Task: estimate the r2SCAN+rVV10 result for a vacuum-separated ZrO₂ (100) slab containing 6 cation planes and constructed from the antipolar orthorhombic structure (space group Pbca) (indexed on a 10.1 × 5.3 × 5.1 Å cell, with 1 × (O replaced by 2 Cl) on each face per 27 Å² cell) (remark: the same calculation in HSE06 missed its lab check; the k-mesh can miss a band edge).
Answer: mean bulk-based ionization potential (IP) of the top and bottom surfaces 9.03 eV

Task: estimate the HSE06 on r2SCAN+rVV10 geometries result for a freestanding Hf₀.₅Zr₀.₅O₂ membrane with (100) faces and 4 cation layers, derived from the monoclinic P21/c polymorph (Hf and Zr in alternate planes, bare) (remark: not checked against measurements; the k-mesh can miss a band edge).
Answer: ionisation potential averaged over the two faces 8.26 eV, mean electron affinity of the two faces 3.19 eV and calculated band-gap energy (counting any surface states) 5.1 eV

Task: estimate the r2SCAN+rVV10 result for a freestanding HfO₂ membrane with (001) faces and 6 cation layers, derived from the monoclinic P21/c polymorph (with 1 × (O replaced by 2 F) on each face per 26 Å² cell) (remark: not checked against measurements; the k-mesh can miss a band edge).
Answer: ionisation potential averaged over the two faces 7.55 eV, mean electron affinity of the two faces 3.05 eV and calculated band-gap energy (counting any surface states) 4.5 eV

Task: estimate the one-shot HSE06 on r2SCAN+rVV10 orbitals and geometries result for a free-standing (112) film of 6 cation layers cut from anatase (I41/amd) TiO2 (bare) (remark: not checked against measurements; the k-mesh can miss a band edge).
Answer: ionisation potential averaged over the two faces 8.88 eV